Calculated properties

## ordered ZnCl1.5Br0.5 (space group P3m1, No. 156)
DFT-LDA results
hole effective mass (harmonic mean over directions): 0.742 mₑ
modulus of rigidity (Hill average): 17.62 GPa
Hill-averaged Young's modulus: 45.32 GPa
single-crystal elastic constant C11: 90.60 GPa
single-crystal elastic constant C12: 33.68 GPa

## GeSi2N4 (space group Pm), -3% uniaxial strain along [100]
GFN1-xTB (tight binding) results
hole effective mass (harmonic mean over directions): 2.189 mₑ
strain energy Es: 4.822 meV per atom
σ_uniaxial (tensile > 0): -4.160 GPa

## Mg2CdZnS4 (space group P3m1)
r2SCAN meta-GGA results
hole effective mass (harmonic mean over directions): 0.639 mₑ

## C4Sn3Zr (space group P-43m, No. 215)
DFT (PBEsol) results
hole effective mass (harmonic mean over directions): 0.713 mₑ

## ordered Ge0.5Si0.5O2 (space group C2, No. 5), at a pressure of 3 GPa
DFT-LDA results
remark: doubtful
hole effective mass (harmonic mean over directions): 2.498 mₑ

## PbHgSeTe (space group P63mc)
PBE+D3(BJ) results
hole effective mass (harmonic mean over directions): 0.528 mₑ

## Mg3Zn5O8 (space group Imm2), +1.5% biaxial strain in the (010) plane, other dimensions held
DFT (PBE) results
hole effective mass (harmonic mean over directions): 0.865 mₑ
strain energy Es: 4.741 meV per atom
avg. in-plane stress (+ = tension): 3.989 GPa

## B4NP3 (space group R3m)
BLYP results
hole effective mass (harmonic mean over directions): 0.342 mₑ

## Hf2La2O7 (space group Cmc21, No. 36)
DFT (PBEsol) results
hole effective mass (harmonic mean over directions): 1.924 mₑ

## Ga3PAs2 (space group P63mc)
DFT (PBEsol) results
hole effective mass (harmonic mean over directions): 0.135 mₑ

## α-SnCN2H5I3 (space group Amm2, No. 38), uniaxial [010] strain of +1.5%
DFT-LDA results
hole effective mass (harmonic mean over directions): 0.048 mₑ
strain energy Es: 0.119 meV per atom
σ_uniaxial (tensile > 0): 0.183 GPa

## ordered Ge0.2Si0.8C (space group R3m, No. 160)
DFT (PBEsol) results
hole effective mass (harmonic mean over directions): 0.595 mₑ

## orthorhombic MgN2Si (space group Pna21, No. 33), +3% (010) biaxial strain, out-of-plane dimension fixed
DFT-LDA results
hole effective mass (harmonic mean over directions): 1.357 mₑ
strain energy Es: 22.78 meV per atom
avg. in-plane stress (+ = tension): 11.02 GPa

## WMo3S8 (space group Imm2), +1% biaxial strain in the (010) plane
PBE+D3(BJ) results
hole effective mass (harmonic mean over directions): 0.642 mₑ
strain energy Es: 2.816 meV per atom
avg. in-plane stress (+ = tension): 2.776 GPa

## Cd3Mg4O7 (space group Imm2, No. 44), uniaxial [010] strain of -1%
r2SCAN meta-GGA results
hole effective mass (harmonic mean over directions): 1.484 mₑ
strain energy Es: 0.470 meV per atom
σ_uniaxial (tensile > 0): -1.029 GPa

## AlBN4Sc2 (space group Cm, No. 8)
DFT (PBE) results
remark: doubtful
hole effective mass (harmonic mean over directions): 1.686 mₑ

## Zr3GeO8 (space group Pmm2)
DFT (PBEsol) results
remark: doubtful
hole effective mass (harmonic mean over directions): 2.130 mₑ

## Cd2N4WZn (space group Pc, No. 7), +0.75% equibiaxial strain in (001)
DFT (PBEsol) results
hole effective mass (harmonic mean over directions): 1.244 mₑ
strain energy Es: 0.872 meV per atom
avg. in-plane stress (+ = tension): 1.412 GPa

## PS3Si (space group Pc, No. 7)
r2SCAN+rVV10 results
hole effective mass (harmonic mean over directions): 1.657 mₑ

## wurtzite CSn, +0.75% equibiaxial strain in (0001)
DFT (PBE) results
hole effective mass (harmonic mean over directions): 0.216 mₑ
strain energy Es: 1.562 meV per atom
avg. in-plane stress (+ = tension): 2.174 GPa

## MgAl2SnO6 (space group R32), at 8 GPa
DFT (PBEsol) results
hole effective mass (harmonic mean over directions): 0.673 mₑ

## ZrTi3O8 (space group P-4m2), -2.4% biaxial strain in the (110) plane
GFN1-xTB (tight binding) results
remark: doubtful
hole effective mass (harmonic mean over directions): 1.270 mₑ

## HfO9Pb3Sn2 (space group Cmmm, No. 65)
DFT (PBEsol) results
remark: doubtful
hole effective mass (harmonic mean over directions): 0.566 mₑ

## In2N4ScY (space group Cm, No. 8)
r2SCAN meta-GGA results
hole effective mass (harmonic mean over directions): 0.573 mₑ

## ordered Ge0.125Si0.875 (space group Pm, No. 6)
DFT (PBE) results
hole effective mass (harmonic mean over directions): 0.233 mₑ

## BaPS3 (space group P21/c, No. 14)
DFT (PBE) results
hole effective mass (harmonic mean over directions): 1.314 mₑ

## O6Sb2W (space group Aea2, No. 41)
AM05 results
hole effective mass (harmonic mean over directions): 1.905 mₑ

## ordered InP0.75As0.25 (space group Cm, No. 8)
DFT (PBEsol) results
hole effective mass (harmonic mean over directions): 0.089 mₑ

## Lu2ZnS4 (space group Fd-3m)
DFT (PBE) results
hole effective mass (harmonic mean over directions): 0.452 mₑ
modulus of rigidity (Hill average): 32.10 GPa
Hill-averaged Young's modulus: 83.56 GPa
single-crystal elastic constant C11: 104.2 GPa
single-crystal elastic constant C12: 53.07 GPa
single-crystal elastic constant C44: 37.38 GPa

## ordered Mg0.4Cd0.6S0.2Te0.8 (space group Cm, No. 8), uniaxial [010] strain of -2.4%
DFT-LDA results
remark: doubtful
hole effective mass (harmonic mean over directions): 0.521 mₑ

## half-Heusler TaFeSb (space group F-43m), +3% uniaxial strain along [110]
LDA+SOC results
remark: doubtful
hole effective mass (harmonic mean over directions): 0.987 mₑ

## Ag3Cu5O4 (space group Cm, No. 8), uniaxial strain ∥ [001]: +1.6%, transverse dimensions constant
DFT (PBEsol) results
remark: doubtful: the gap is so narrow that the bands may be inverted
hole effective mass (harmonic mean over directions): 0.525 mₑ